aniline adsorbed on AlN(0001), with three F for every four top Al atoms (molecularly adsorbed at 1.00 per nm²) was studied in r2SCAN+rVV10 (remark: the slab has an unscreened polarization field; a bond of the surface opens), where its net charge of the adsorbed species by Bader partitioning equals 0.12 e and its VL shift upon adsorption equals -0.31 eV. RuH(PF₃)₂ adsorbed on RuAl(110) exposing both Al and Ru atoms was studied in rev-vdW-DF2 (remark: some starts fell apart, so it may be short-lived), where its net charge of the adsorbed species by Bader analysis equals -0.97 e, its ΔWF on adsorption, 1.01 nm² per adsorbate equals 0.44 eV and its ω_max of the adsorbate (harmonic) equals 1453 cm^-1.